Computed values

## gaseous Mo(CH3N(CH3)NH)Br3
PW6B95-D3(BJ)//ωB97X-D3(BJ) results
remark: the singlet is spin-contaminated, so the true gap may be twice this
energy of the singlet relative to the triplet: 30.9 kJ/mol

## gaseous Mo(OOH)Br3
PBE0-D3(BJ)//ωB97X-D3(BJ) results
remark: the singlet is spin-contaminated, so the true gap may be twice this
energy of the singlet relative to the triplet: 33.6 kJ/mol